First-principles data

compound  space group  case  functional  remark  average phonon-defect scattering rate at 2 THz due to force-constant changes only [ns⁻¹]  average phonon-defect scattering rate at 3 THz due to force-constant changes only [ns⁻¹]  average phonon-defect scattering rate at 4 THz due to force-constant changes only [ns⁻¹]  average phonon-defect scattering rate at 6 THz due to force-constant changes only [ns⁻¹]  average phonon-defect scattering rate at 8 THz due to force-constant changes only [ns⁻¹]  average phonon-defect scattering rate at 12 THz due to force-constant changes only [ns⁻¹]
4H-SiC  P63mc  Hf on Si's site, 4H polytype, quasi-cubic (k) Si site, neutral, 1e20 defects/cm³  PBEsol (partly with r2SCAN force constants) + T-matrix and Boltzmann transport  the same calculation in r2SCAN missed its lab check; from a small supercell, whose images affect the defect strongly  0.35  2.0  8.1  120  100  31